Within Boltzmann transport with scattering in proportion to the density of states (r2SCAN's bands fitted to HSE06's, with spin-orbit coupling), kochkarite (Bi4PbTe7) (temperature: 600, bands: hse06) is found to have a Seebeck coefficient α (no doping, 600 K, 1/τ ∝ DOS) of 6 μV K⁻¹. Within Boltzmann transport with scattering in proportion to the density of states (r2SCAN's bands fitted to HSE06's, with spin-orbit coupling), CdPb3Se4 (R-3m) (temperature: 600, bands: hse06) is found to have a Seebeck coefficient α (no doping, 600 K, 1/τ ∝ DOS) of 165 μV K⁻¹.